First-principles data

An ordered monolayer of the thiol C12H10S (R-SH → RS* + H*, R = biphenyl-4-yl, H* on a surface anion) on bare monoclinic HfO2(-111) substrate (2.29 molecules per nm², 1 per cell) was studied in optB88-vdW on rev-vdW-DF2 geometries (remark: this kind of calculation missed its lab check; such changes were mostly too negative), where its work function change upon coating (vacuum level shift, no band bending) equals -0.66 eV.
Substitutional erbium on the zirconium site in zircon-type ZrSiO4 was studied in r2SCAN, where its QTAIM charge of the Er atom with the defect in the -1 charge state equals 2.27 e.
An In atom (bonded to 5 O; 3.00 Å from the defect) at interstitial H (charge -1; as H on metal; nearest metals Ga at 1.5 Å, Zn at 2.7 Å, Ga at 2.8 Å, Ga at 3.0 Å and In at 3.0 Å) in low-density amorphous InGaZnO4 (5.24 g/cm³) was studied in r2SCAN (remark: such values missed their lab check, which had only other elements; a learned potential made the glass; usually not the lowest form at this charge), where its indium-115 quadrupolar coupling C_Q equals 370 MHz and its η (EFG) equals 0.74.
Within RPBE + dilute-defect thermodynamics, ScSi (space group Cmcm) (0.2 at.% excess Si) (remark: the same calculation in r2SCAN missed its lab check on diffusion in compounds) is found to have an effective activation energy of Sc vacancy diffusion along the c axis at 300 °C (formation + migration) of 2.71 eV, an effective activation energy of Si vacancy diffusion along the c axis at 300 °C (formation + migration) of 3.86 eV, a total effective activation energy Qc for diffusion parallel to the c axis by the Sc antisite/vacancy defect pair at 300 °C, sum of formation and migration terms of 10.41 eV, an effective diffusion activation energy parallel to c at 300 °C, divacancy mechanism, including formation and migration terms of 4.41 eV, an effective activation energy of Sc interstitial diffusion along the c axis at 300 °C (formation + migration) of 7.67 eV and an effective activation energy of Si interstitial diffusion along the c axis at 300 °C (formation + migration) of 2.99 eV.
Within ωB97M-V/SMD//B3LYP-D4, the Si–N scission of a water-solvated silicon nitride cluster (SiH(OH)2-NHSiH3) by HF in combination with the H3O⁺ cation (3 further explicit waters, etchant at 1 mol/L, its parts already together, associative path) (remark: this method missed its lab check; ωB97M-V's Si-N barriers are far below those from measured etch rates) is found to have a gas-phase ΔEel part of the activation Gibbs energy at 25 °C of -94.0 kJ mol⁻¹, a ΔΔG‡_solv (continuum model, 25 °C) of 46.5 kJ mol⁻¹, a ΔZPVE term in ΔG‡ (25 °C) of 17.0 kJ mol⁻¹, a thermal enthalpy part of the Gibbs energy barrier at 25 °C of -1.5 kJ mol⁻¹ and a −TΔS‡ at 25 °C of 56.5 kJ mol⁻¹.
Sn impurity at the Σ9 (221)[1-10] symmetric tilt grain boundary in body-centered cubic Mo (most stable site, one solute atom per 0.89 nm²) was studied in r2SCAN, where its shortest Sn–Mo interatomic distance involving the solute equals 2.83 Å, its q_Bader of the Sn solute equals -0.05 e and its Sn solute Voronoi volume equals 19.8 Å³.
Within HSE06, an O vacancy near the interface of SiO2 on both polar faces of 4H-SiC (5.0 Å into the amorphous SiO2 from interface 1, the Si face, (0001), of 4H-SiC against SiO2, at a site bonded to 2 Si) (remark: one site in one model; this method missed its lab check) is found to have a one third of the trace of the 29Si hyperfine tensor A, atom with the most spin, charge state +1 of -390.4 MHz.
Within CCSD(T)//PBE0-D3(BJ), the gas-phase reaction MoOCl4 + HF → MoOFCl3 + HCl (remark: not checked against measurements; the barrier from the reactants' complex may be much higher) is found to have an enthalpy of activation at 298 K (one step, relative to separated reactants) of 28.3 kJ mol⁻¹.
the addition reaction WO2Cl2 + H2 → WH(O)(OH)Cl2 in the gas phase was studied in CCSD(T)//ωB97X-D3(BJ) (remark: not checked against measurements; its basis overbinds saddles with such heavy atoms, so the barrier is probably too low), where its H(TS) − H(separated reactants) at 298 K on the singlet (S = 0) surface equals 156.7 kJ mol⁻¹.
The reaction O-H* + Mo(PhEt)2 → O-Mo(PhEt)(PhEt·H)* (Mo(PhEt)2 = bis(ethylbenzene)molybdenum) at a full inhibitor layer of butylphosphonic acid (bound by BuPO3H2 + OH* → PC4H10O3* + H2O; 5.4 per nm²), less one molecule per cell, on amorphous Al2O3 with 7.2 OH per nm² (1.11 nm² cell) was studied in r2SCAN+rVV10 (remark: not checked against measurements; from a constrained structure, not a true saddle; one patch of a glass that a learned potential made; the reference layer relaxed to a lower form; the slab has a lower form), where its ΔE‡ relative to the separated reactants equals 7.59 eV and its ΔE‡ shift of the TS level by the inhibitor (inhibited − uninhibited, best site on each) equals 7.32 eV.
Within PBEsol on rescaled r2SCAN geometries, an isolated [010] nanowire with a diameter of 0.58 nm, made of iridium monosilicide (space group Pnma, orthorhombic) (6 atoms per repeat, as Ir3Si3) (remark: its moments gain little, and may vanish with more k-points) is found to have a highest atom-resolved magnetic moment of 0.07 μB, a min. on-site moment μ_min (negative if antiparallel to μ_max) of 0.00 μB and a summed site magnetic moments Σm_i per 6-atom cell of 0.17 μB.
Within DD-PBE0, interstitial O in non-crystalline In2O3 (at a site where it rests at charge 0 as a peroxide ion, with O bonded to In at 2.13 Å, In at 2.32 Å, and O bonded to In at 2.18 Å, In at 2.20 Å, In at 2.47 Å) (remark: a learned potential made the glass; not checked against measurements, and a related check on crystals missed; one site in one model) is found to have a (-2/0) transition level below the conduction band of 1.24 eV and a (-2/0) transition level above the valence band of 1.31 eV.
Within PBE0-D3(BJ)//ωB97X-D3(BJ), the gas-phase dissociative electron attachment e⁻ + SiHMeCl → SiHMe + Cl⁻ (remark: not checked against measurements) is found to have a reaction threshold energy from thermochemistry at 0 K of 0.42 eV.
Within ωB97M-V//ωB97X-D3(BJ), gas-phase negative ion formation via e⁻ + HfCl3(OH) → HfCl2(OH) + Cl⁻ (remark: not checked against measurements) is found to have a reaction threshold energy from thermochemistry at 0 K of 1.70 eV.
An ordered monolayer of the thiol C4H10S (R-SH → RS* + H*, R = butyl, H* on a surface anion) on adsorbate-free Cu2O(111) (4.84 molecules per nm², 3 per cell) was studied in rev-vdW-DF2 (remark: a non-stoichiometric surface may be more stable; the molecules pull a cation off the surface, and may etch it), where its count of tail torsion angles in the gauche state equals 0 per cell, its average number of bonds anchoring the adsorbate to the surface equals 2 per molecule and its bond length ⟨r(S_mol–Cu_surf)⟩ equals 2.17 Å.
Within PBEsol, wurtzite GaN doped with 16.7% B on the cation sites (stress-free, one quasi-random Ga40B8N48 cell, single domain) (remark: the same calculation in r2SCAN+rVV10 missed its lab check; functionals disagree widely) is found to have a piezoelectric coefficient d33 of -0.6 pm/V and a d33,f with in-plane substrate clamping, along c of -0.95 pm/V.
the aqueous-phase cathodic half-reaction [VOCl(OH)(H2O)3]⁺ + H⁺ + e⁻ → [VOCl(H2O)4]⁺ was studied in LC-ωPBE-D3(BJ)/SMD//B3LYP-D4 with no outer waters (remark: the same calculation in ωB97M-V/SMD missed its lab check; the method's mean absolute error on like measurements is 0.44 V), where its standard reduction potential vs. SHE equals 1.67 V.
Within HSE06 on r2SCAN geometries, a Ga atom (bonded to 5 O at 1.91 to 1.98 Å) in amorphous In-Ga oxide (In:Ga = 1:5) (defect-free, quenched sample 1) (remark: such values missed their lab check; a learned potential made the glass) is found to have a ⁷¹Ga quadrupole coupling constant (C_Q) of 15.3 MHz.
the gas-phase dissociative ionization e⁻ + SiHBr3 → SiBr3⁺ + H + 2 e⁻ was studied in ωB97M-V//ωB97X-D3(BJ) (remark: not checked against measurements), where its reaction threshold energy from thermochemistry at 0 K equals 11.29 eV.
gaseous InMe(Me-amd) (name: (N,N'-dimethylacetamidinato)(methyl)indium) was studied in ωB97X-D3(BJ), where its indium–carbon distance (centre to ligand) equals 2.181 Å, its indium–nitrogen distance (centre to ligand) equals 2.235 Å, its angle subtended at In by C and N equals 111 deg and its nitrogen–indium–nitrogen angle equals 60 deg.
S substituting for Al at the Σ9 (221)[1-10] symmetric tilt grain boundary in CsCl-type NiAl (1.35 solute atoms per nm²) was studied in PBEsol + Landauer transport (remark: the same calculation in r2SCAN missed its lab check on pure metals' clean boundaries; a lower structure may exist; may not be converged), where its change in specific resistance relative to the clean grain boundary equals -0.020 fΩ m², its specific resistance equals 1.05 fΩ m², its average reflection probability R equals 52.7 % and its G/A (Landauer) equals 0.5035 ×10¹⁵ S/m².
Within ωB97M-V/C-PCM//B3LYP-D4, the aqueous oxidation of the Si-Si bond of SiF-Si at a corner of a ten-atom cage cut from silicon and capped with H, as on a (111) face (a cluster model of silicon) by HO2⁻ (3 further explicit waters, etchant at 1 mol/L, multistep oxidation) (remark: this method missed its lab check) is found to have a free energy of activation ΔG_act (25 °C, max. rise from reactants or any prior minimum, even off-path) of 67.6 kJ mol⁻¹ and a log10 of the reaction rate per bond in 1/s from the Eyring equation at 25 °C with 1 M etchant of 1.0.
Within HSE06 on r2SCAN geometries, an In atom (bonded to 6 O at 2.12 to 2.41 Å) in amorphous In-Ga-Zn oxide (In:Ga:Zn = 5:1:6) (defect-free, quenched sample 4) (remark: such values missed their lab check, which had only other elements; a learned potential made the glass) is found to have an indium-115 quadrupolar coupling C_Q of -138 MHz.
the surface reaction CH2CHCH2(ads) + O(ads) → CH2CCH2(ads) + OH(ads) on Ru(0001) was studied in RPBE//rev-vdW-DF2 (remark: not checked against measurements), where its surface reaction energy ΔE, each adsorbate in its own cell equals 0.53 eV.
Within r2SCAN-D4//ωB97X-D3(BJ), the dipolar dissociation (DD) channel e⁻ + CFCl2Br → F⁻ + [CCl2Br]⁺ + e⁻ (gas phase) (remark: not checked against measurements) is found to have a reaction threshold energy from thermochemistry at 0 K of 9.00 eV.
Within B2GP-PLYP-D3(BJ)//ωB97X-D3(BJ), H⁺ fragment ion production via e⁻ + WHCl → WCl + H⁺ + 2e⁻ in the gas phase (remark: not checked against measurements) is found to have a reaction threshold energy from thermochemistry at 0 K of 16.54 eV.
The reaction [C4H10O3P]H* + HfCp(NMe2)3 → [C4H10O3P]Hf(C5H5)(NMe2)2* + HNMe2 (HfCp(NMe2)3 = (cyclopentadienyl)tris(dimethylamido)hafnium) at a full inhibitor layer of butylphosphonic acid (bound by BuPO3H2 → PC4H10O3* + ½ H2; 5.4 per nm²), less one molecule per cell, on bare (110) face of tungsten (1.48 nm² cell) was studied in optB88-vdW//r2SCAN+rVV10 (remark: not checked against measurements; a product has no bond to the surface, and might desorb; the reference layer relaxed to a lower form), where its adsorbed-product state energy with respect to the isolated reactants equals -0.05 eV.
Within r2SCAN with semicore states, a Ga atom (bonded to 4 O at 1.81 to 1.93 Å) (the higher in coupling of 2 such) in amorphous-phase Ga2O3 (defect-free, quenched sample 2) (remark: such values missed their lab check; a learned potential made the glass) is found to have a ⁷¹Ga quadrupole coupling constant (C_Q) of 24.4 MHz.
the gas-phase dissociative ionization e⁻ + WF6(SMe2) → WF6⁺ + Me2S + 2 e⁻ was studied in B2GP-PLYP-D3(BJ)//ωB97X-D3(BJ) (remark: not checked against measurements), where its reaction threshold energy from thermochemistry at 0 K equals 13.99 eV.
a free film of brookite (Pbca) TiO2 (with water at a chemical potential of -1.0 eV from a free molecule's energy at 0 K, from bulk and surface energies alone) was studied in one-shot HSE06 on r2SCAN+rVV10 orbitals and geometries (remark: the same calculation in r2SCAN+rVV10 missed its lab check; probably wrong, as the bulk phases come out in the wrong order), where its thickness above which it is more stable than the rutile (P42/mnm) phase (at that phase's density) equals 2.5 nm.
A Cl atom (bonded to Al of the surface) of reacted SiMe3Cl (split into C3H9Si (on Al and N) and Cl (on Al)) on bare AlN(10-10) (coverage 1.08 per nm²) was studied in HSE06 ΔSCF on r2SCAN+rVV10 geometries (remark: its lab check passed, but had no case like this; other products may be lower), where its BE(Cl 2p3/2) relative to E_vac of the surface prior to adsorption (single-line experimental calibration) equals 203.42 eV.
Within r2SCAN, (Zn, Ge)-codoped w-AlN with Zn on 8.33% and Ge on 8.33% of cation sites (stress-free, one quasi-random Al40Zn4Ge4N48 cell) (remark: the same calculation in r2SCAN+rVV10 missed its lab check) is found to have an optical dielectric constant normal to the c-axis of 4.42 and an out-of-plane optical dielectric constant (parallel to c) of 4.63.